compound; case; functional; distance from Ni to O (the 4th nearest O) [Å]; stretching force constant between Ni and O (the 4th nearest O) [eV/Å²]; distance from Ni to O (the 5th nearest O) [Å]; stretching force constant between Ni and O (the 5th nearest O) [eV/Å²]; distance from Ni to O (the 6th nearest O) [Å]; stretching force constant between Ni and O (the 6th nearest O) [eV/Å²]
monoclinic hafnia; Ni_Hf defect, q = -2, spin state 2S = 2; hybrid DFT (HSE06); 2.18; -0.2; 2.24; -1.2; 2.28; -1.2